First-principles data

[PET-OMat-S (machine-learned potential)] Li2Zn (space group P6/mmm): polycrystalline shear modulus in the Voigt-Reuss-Hill approximation = 17.20 GPa, Young's modulus E in the Hill approximation = 42.85 GPa, single-crystal elastic constant C11 = 52.16 GPa, single-crystal elastic constant C12 = 17.57 GPa, single-crystal elastic constant C13 = 8.39 GPa, single-crystal elastic constant C33 = 82.23 GPa
[PET-OMat-S (machine-learned potential)] GaAl2P2Sb (space group P3m1, no. 156): polycrystalline shear modulus in the Voigt-Reuss-Hill approximation = 33.85 GPa, Young's modulus E in the Hill approximation = 86.05 GPa, single-crystal elastic constant C11 = 108.8 GPa, single-crystal elastic constant C12 = 35.74 GPa, single-crystal elastic constant C13 = 35.64 GPa, single-crystal elastic constant C33 = 134.9 GPa
[SevenNet-0 (machine-learned potential)] Cd2SeSO8 (space group Pm, no. 6): polycrystalline shear modulus in the Voigt-Reuss-Hill approximation = 20.10 GPa, Young's modulus E in the Hill approximation = 53.50 GPa, ν_VRH = 0.331, longitudinal acoustic velocity (polycrystalline average) = 4.127 km/s, polycrystalline shear wave velocity = 2.074 km/s, Debye temperature from elastic constants = 289.1 K
[SevenNet-0 (machine-learned potential)] Ir2PtNiAl4 (space group Pm): polycrystalline shear modulus in the Voigt-Reuss-Hill approximation = 34.56 GPa, Young's modulus E in the Hill approximation = 97.26 GPa, ν_VRH = 0.407, longitudinal acoustic velocity (polycrystalline average) = 4.438 km/s, polycrystalline shear wave velocity = 1.757 km/s, Debye temperature from elastic constants = 246.9 K